First-principles data

(010)-oriented Sr<sub>2</sub>HfPbO<sub>6</sub> surface in P2<sub>1</sub>/c, no. 14, slab thickness = 8.8 Å; PBEsol; theoretical band gap E<sub>g</sub> 1.6 eV
TaFeAs in P-62m; PBEsol; ΔH<sub>f</sub> -0.4 eV per atom